Simulation summary

Formula  Symmetry  System  Theory  Energy of adsorption of N2 from the D4-corrected HSE06 hybrid functional [eV]
Sb2AsS2(20-1) surface  C2/m  slab: large  the study of adsorption in HSE06+D4 (starting from r2SCAN+rVV10's structures)  -0.15
Cs3MnCl5  I4/mcm  (100) surface, slab: large  the study of adsorption in HSE06+D4 (starting from r2SCAN's structures)  -0.09